crystal; space group; case; functional; average nearest-neighbor distance at the 11-coordinate As site [angstrom]
Li3As; P63/mmc, no. 194; on the lattice of Li3P; DFT (PBEsol); 2.622